DFT results

When the (001) surface of Cu (Fm-3m) (10.7 Å film) is calculated with DFT-LDA (remark: doubtful), the density of states within about 0.2 eV of the Fermi energy is 0.329 states/eV per atom.

We ran HSE06@PBE on the (11-20) surface plane of indium aluminum nitride InAlN2 (#156) (t_film = 6.6 Å) and found that its calculated bandgap is 2.17 eV. In experiments on Al0.5In0.5N (alloy, wurtzite, P63mc), the optical gap is 2.56 eV (film, sputtered on sapphire, degenerate n-type 10^20-10^21 cm-3, Burstein-Moss shifted).

When the lithium indium titanium oxide LiInTi2O6 (#146) is calculated with GGA-PBEsol, the calculated widest band gap in the vicinity of the Fermi level is 3.405 eV and the calculated energy separation between the highest filled and lowest empty states is 3.405 eV.

When double perovskite strontium magnesium tungstate (#87) is calculated with r²SCAN, the heat of formation is -3.05 eV atom⁻¹.